Simulation summary

| compound | case | theory | distance from the hafnium centre to a ligand sulfur atom [Å] | S–Hf–S interatomic angle [deg] |
|---|---|---|---|---|
| gaseous Hf(SH)2⁻ | doublet, anion of: bis(sulfanyl)hafnium | ωB97X-D3(BJ) | 2.443 | 164 |
| gaseous HfS2 | name: hafnium disulfide | ωB97X-D3(BJ) | 2.202 | 113 |